At the PBE level, SnSi4C5 [#44] shows a cell parameter a of 3.184 Å, a b lattice parameter of 16.00 Å, a unit-cell parameter c of 4.514 Å, a density of 4.204 g/cm3, an average nearest-neighbor distance of 1.915 Å and a min. Sn–1NN distance of 2.123 Å.